Calculated properties

AuSnGeAs (space group R3m)
functional: r²SCAN+rVV10
ρ × λ (worst axis): 18.7 ×10⁻¹⁶ Ω m²

Mg3Rh2PdIn3 (space group P-62m)
functional: r²SCAN
ρ × λ (worst axis): 17.7 ×10⁻¹⁶ Ω m²

LaAlGe (space group P6̄m2)
functional: r²SCAN
ρ × λ (worst axis): 54.2 ×10⁻¹⁶ Ω m²

La₂Pt₃Zn (space group Fmmm)
functional: r²SCAN
ρ × λ (worst axis): 24.1 ×10⁻¹⁶ Ω m²

LuNi₂Be₃ (space group P6/mmm)
functional: r²SCAN
ρ × λ (worst axis): 11.4 ×10⁻¹⁶ Ω m²

LaRhGa₂Al₄ (space group P4/mmm)
functional: r²SCAN
ρ × λ (worst axis): 23.5 ×10⁻¹⁶ Ω m²

Ag₂NiBr₆ (space group P2₁/c)
functional: r²SCAN+U+rVV10
ρ × λ (worst axis): 256 ×10⁻¹⁶ Ω m²

Sc₂Pt₉Au (space group P4/mmm)
functional: r²SCAN
ρ × λ (worst axis): 15.7 ×10⁻¹⁶ Ω m²

Ba₃Pd₂Ga₉ (space group Immm)
functional: r²SCAN
ρ × λ (worst axis): 27.8 ×10⁻¹⁶ Ω m²

Sr₆RhAu₂N (space group P2₁/c)
functional: r²SCAN
ρ × λ (worst axis): 54.9 ×10⁻¹⁶ Ω m²

Co₈Au (space group I4/mmm)
functional: r²SCAN
ρ × λ (worst axis): 9.40 ×10⁻¹⁶ Ω m²
spin polarization of the current: 60 %

K₂SrIn₇ (space group Cmcm)
functional: r²SCAN
ρ × λ (worst axis): 51.4 ×10⁻¹⁶ Ω m²

WMoB2 (space group Amm2)
functional: r²SCAN
ρ × λ (worst axis): 9.33 ×10⁻¹⁶ Ω m²

Ba₃Pd₄Si₄ (space group Immm)
functional: r²SCAN
ρ × λ (worst axis): 37.6 ×10⁻¹⁶ Ω m²

Hf₃Co₂NiGa₃ (space group P6̄2m)
functional: r²SCAN
ρ × λ (worst axis): 36.7 ×10⁻¹⁶ Ω m²

YAl4 (space group Imma)
functional: r²SCAN
ρ × λ (worst axis): 30.6 ×10⁻¹⁶ Ω m²

Sr₂AgZn₃ (space group Cm)
functional: r²SCAN
ρ × λ (worst axis): 21.3 ×10⁻¹⁶ Ω m²

Nb₄W₂Ga₃C₃ (space group C2/c)
functional: r²SCAN
ρ × λ (worst axis): 44.5 ×10⁻¹⁶ Ω m²

PdAgAu₂ (space group P4/mmm)
functional: r²SCAN
ρ × λ (worst axis): 13.2 ×10⁻¹⁶ Ω m²

Ca6Ag5Ge (space group Cmmm)
functional: r²SCAN
ρ × λ (worst axis): 19.3 ×10⁻¹⁶ Ω m²

ordered Ta₀.₂₅Nb₀.₇₅Ru (space group P4/mmm)
functional: r²SCAN
ρ × λ (worst axis): 8.73 ×10⁻¹⁶ Ω m²

ordered BaSn₀.₅Ge₁.₅ (space group Fmmm)
functional: r²SCAN
ρ × λ (worst axis): 41.6 ×10⁻¹⁶ Ω m²

NiTi₄S₈ (space group R3̄m)
functional: r²SCAN
ρ × λ (worst axis): 70.3 ×10⁻¹⁶ Ω m²
spin polarization of the current: -43 %

Zr₃AsTe₃ (space group P2₁/m)
functional: r²SCAN+rVV10
ρ × λ (worst axis): 103 ×10⁻¹⁶ Ω m²